DFT results

At the DFT-HSE06 level, the CoRhP(100) surface in No. 129 (8.7 Å film) (remark: doubtful: it includes the strain energy of another functional's geometry) shows a surface energy of 2.24 J/m2.

According to DFT-HSE06, the (100) surface of BaIrNiAs2 in I-4m2 (8.0 Å film) (remark: doubtful: it includes the strain energy of another functional's geometry) has a surface energy of 0.50 J/m2.